| crystal | case | method | remark | impurity segregation energy at the preferred site with respect to an interstitial position in bulk Si (negative = exothermic) [eV] |
|---|---|---|---|---|
| interstitial O at the Σ5 (210)[001] symmetric tilt grain boundary in diamond-cubic Si | defect charge 0, 1 atom per 0.99 nm² of GB plane | HSE06 | not checked against measurements | -0.81 |